Calculated properties

An interstitial H atom complexed with Ga on the Al site in α-aluminium oxide (q = +1, point group C1) was studied in PBEsol at r2SCAN's lattice, where its d(H–O) at the defect equals 1.020 angstrom and its H···O distance from the defect H atom to the nearest acceptor it points toward equals 1.666 angstrom.
Within HSE06 at r2SCAN's lattice, an interstitial H atom complexed with La on the Zr site in monoclinic zirconium oxide (space group P21/c) (q = 0, point group C1) (remark: the structure may be metastable in r2SCAN) is found to have a d(H–O) at the defect of 0.976 angstrom and a H···O distance from the defect H atom to the nearest acceptor it points toward of 1.815 angstrom.
An interstitial H atom complexed with an interstitial F atom in monoclinic hafnium dioxide (q = +1, point group C1) was studied in PBEsol at r2SCAN's lattice, where its d(H–O) at the defect equals 0.993 angstrom, its H···O distance from the defect H atom to the nearest acceptor it points toward equals 1.784 angstrom and its length of the shortest F–O bond at the defect center equals 2.172 angstrom.
An interstitial H atom in MgO (magnesia) (q = +1, C3v) was studied in r2SCAN, where its d(H–O) at the defect equals 0.973 angstrom, its H···O distance from the defect H atom to the nearest acceptor it points toward equals 2.193 angstrom and its total spin magnetic moment equals 0 μB.
Within RPBE at r2SCAN's lattice, an interstitial H atom complexed with a Ti vacancy in anatase (titania) (q = -3, point group C1) is found to have a d(H–O) at the defect of 0.999 angstrom and a H···O distance from the defect H atom to the nearest acceptor it points toward of 1.652 angstrom.
An interstitial H atom in alpha-beryllia (q = +1, C3v) was studied in r2SCAN, where its d(H–O) at the defect equals 0.957 angstrom, its H···O distance from the defect H atom to the nearest acceptor it points toward equals 2.137 angstrom and its total spin magnetic moment equals 0 μB.
Within r2SCAN, Sc on Hf's site next to interstitial H in HfZrO4 (space group Pc) (polar orthorhombic phase, Hf and Zr in alternate (001) planes, charge 0, C1 symmetry) is found to have a d(H–O) at the defect of 0.971 angstrom, a H···O distance from the defect H atom to the nearest acceptor it points toward of 2.07 angstrom and a total spin magnetic moment of 0 μB.
An interstitial H atom complexed with Na on the Zn site in ZnO (zinc(II) oxide) (defect charge 0, Cs point symmetry) was studied in PBEsol at r2SCAN's lattice, where its d(H–O) at the defect equals 0.990 angstrom and its H···O distance from the defect H atom to the nearest acceptor it points toward equals 2.131 angstrom.